DFT results

| formula | system | method | remark | result |
|---|---|---|---|---|
| adsorbate-free zinc-blende ZnS(110) surface | etch step *Zn + *SH + HCl(g) → *Zn-Cl + H2S(g) (HCl turning SH into H2S; once the site has reacted with 1 HCl), simulation cell with a 1.22 nm² cross-section parallel to the surface | rev-vdW-DF2//r2SCAN+rVV10 | not checked against measurements; other bonds change too | best-site net reaction energy including product desorption, relative to the separated reactants -0.12 eV |
| the reaction AlH(CH3)2* → AlH(CH3)* + CH3* on Al-terminated Al3Ta(110) precovered with 8.6 CH3O per nm² | 1.4 nm² cell | RPBE//rev-vdW-DF2 | this method puts whole depositions too far uphill; the surface itself rearranges; the layer rearranges into a higher form than its reference, and a lower one may exist; an adsorbed state may be short-lived; the layer rearranges into a lower form than its reference; the layer has a lower arrangement that the search missed | energy of reaction with all species adsorbed separately 0.62 eV |
| H-covered InN(0001) | reaction Al(CH3)3(g) + H* → Al(CH3)2* + CH4(g) (exchange with a surface group; the molecule's C atom bonds to the surface group's H atom, and the rest of the molecule stays on the surface) at a surface In atom, H on three top atoms in four, 1.30 nm² cell | RPBE//r2SCAN+rVV10 | not checked against measurements; a carrier lies partly on the slab's underside; a structure isn't fully relaxed; its electronic state is in doubt; other bonds change too; the product isn't quite the equation's | E_rxn (separated products vs. separated reactants) -0.93 eV; desorption energy of the gaseous product -0.22 eV |
| the reaction CH3OH* → CH2OH* + H* on Mo(110) precovered with 8.0 O per nm² | 1.12 nm² cell | optB88-vdW//rev-vdW-DF2 | not checked against measurements | energy of reaction with all species adsorbed separately 0.15 eV |
| methylated silica glass (SiCOH) with three Si atoms per methyl group (simulation cell Si30C10O55H30) | reaction Si-CH3 + H2S → Si-SH + CH4 of one molecule with one Si-CH3 bond, arithmetic mean across 3 typical bonds | PBE0-D3(BJ) on r2SCAN+rVV10 geometries | the same calculation in r2SCAN+rVV10 missed its lab check on reaction energies; the glass is a bond-switching model | reaction energy ΔE (from the isolated molecule and bare glass, byproduct released as gas, negative if favorable) -0.62 eV |
| As2Se3 glass | reaction Se-Se + H2 → Se-H + H-Se of one molecule with one Se-Se bond, minimum over the sampled bonds of this type | r2SCAN on r2SCAN+rVV10 geometries | the same calculation in r2SCAN+rVV10 missed its lab check on reaction energies; a learned potential made the glass | ΔE_r with respect to the isolated gas molecule and the empty glass host (exothermic if < 0) 0.10 eV |
| the reaction Mo(NH2)Cp2* + H* → Mo(NH2)(Cp)* + CpH* on Mo/N-terminated β-Mo2N(001) | - | optB88-vdW//rev-vdW-DF2 | this method puts whole depositions too far uphill; an adsorbate's ring lies on the surface, and has nearly left its metal | energy of reaction with all species adsorbed separately -0.79 eV |
| (2×1)-reconstructed Ge(100) surface with each dimer atom capped by a single H | etch step (*Ge)GeCl3 → *GeCl + GeCl2(g) (GeCl2 leaving; once the site has reacted with 2 HCl), computational cell spanning 1.28 nm² in the surface plane | r2SCAN+rVV10 | not checked against measurements; may include the relief of strain in an etched pit | ΔE (adsorbed products, before desorption) 0.53 eV |
| Hf2Si2O5N2 glass | reaction Si-O + H2 → Si-H + H-O of one molecule with one Si-O bond, for a typical Si–O bond of 1.66 Å, with 2 O and 2 N neighbors on the attacked Si and 1 Si and 2 Hf on the leaving O, whose other bonds make angles of 92° and 97° with this bond | r2SCAN+rVV10 | this method missed its lab check on reaction energies; a learned potential made the glass; other bonds change too; the search is unsure in glasses with a metal | ΔE_r with respect to the isolated gas molecule and the empty glass host (exothermic if < 0) 1.82 eV |
| a-Si:H with 10 at.% H (H12Si108 model) | reaction Si-H + CH3OH → Si-OCH3 + H2 of one molecule with one Si-H bond, reacting bond 1.5 Å long, chosen for a low transition-state energy, attacked atom Si bonded to H (1.50 Å) and three Si (2.32, 2.36, 2.37 Å), leaving atom H bonded to 1 Si | rev-vdW-DF2 on r2SCAN+rVV10 geometries | the same calculation in r2SCAN+rVV10 missed its lab check on reaction energies; a learned potential made the glass; some cells of the glass have a lower form | reaction energy ΔE (from the isolated molecule and bare glass, byproduct released as gas, negative if favorable) -0.71 eV |
| amorphous Nb2O5 | reaction Nb-O + H2S → Nb-SH + H-O of one molecule with one Nb-O bond, mean over 3 typical bonds | PBE0-D3(BJ) on r2SCAN+rVV10 geometries | the same calculation in r2SCAN+rVV10 missed its lab check on reaction energies; a learned potential made the glass; the search is unsure in glasses with a metal; many such bonds gave no path; at some sites the attacked bond doesn't fully break | ΔE_r with respect to the isolated gas molecule and the empty glass host (exothermic if < 0) 0.60 eV |
| SiClOCH(CH3)2* → CH3CH(CH3)O* + SiCl* on the Si/Ti-terminated C54-TiSi2(131) surface, indexed with a < b < c | - | r2SCAN+rVV10//rev-vdW-DF2 | not checked against measurements | energy of reaction with all species adsorbed separately 0.11 eV |
| the reaction CH3CHC* → CH2CHC* + H* on Al-terminated Ni2Al3(10-11) | - | r2SCAN+rVV10//rev-vdW-DF2 | not checked against measurements | energy of reaction with all species adsorbed separately 0.03 eV |
| La2O3 glass | reaction La-O + HBr → La-Br + H-O of one molecule with one La-O bond, arithmetic mean across 3 typical bonds | r2SCAN+rVV10 | this method missed its lab check on reaction energies; a learned potential made the glass; the search is unsure in glasses with a metal; at some sites the attacked bond doesn't fully break; at some sites it includes a lasting rearrangement of the glass | ΔE_r with respect to the isolated gas molecule and the empty glass host (exothermic if < 0) -1.18 eV |
| amorphous La2Hf2O7 | reaction Hf-O + H2O → Hf-OH + H-O of one molecule with one Hf-O bond, at one typical bond | r2SCAN on r2SCAN+rVV10 geometries | the same calculation in r2SCAN+rVV10 missed its lab check on reaction energies; a learned potential made the glass; the search is unsure in glasses with a metal; many such bonds gave no path; the energy may include a settling of the glass | ΔE_r with respect to the isolated gas molecule and the empty glass host (exothermic if < 0) -0.29 eV |
| AlCl2* → AlCl* + Cl* step on the (101) face of Al/Cu-terminated θ-CuAl2 | - | rev-vdW-DF2 | this method puts whole depositions too far uphill | energy of reaction with all species adsorbed separately -0.06 eV |